[r2SCAN with a full core hole] amorphous InGaZnO4 (cooled at 3 K/ps), O atom (neighbours Zn at 1.89 Å (which has 5 O), Zn at 1.94 Å (4 O), Zn at 1.99 Å (5 O), Zn at 2.10 Å (5 O)), defect-free, quenched sample 5, 1 eV broadening, energy scale calibrated to ZnO's measured peak (remark: such values missed their lab check; a learned potential made the glass): oxygen K-edge XAS onset (0.25 Mb cross-section threshold) = 532.25 eV, center of mass of the O K-edge XAS spectrum between 528 and 548 eV = 538.81 eV, O K-edge NEXAFS peak position (1st of 2) = 534.9 eV, photon energy of O K-edge absorption peak 2 of 2 = 541.2 eV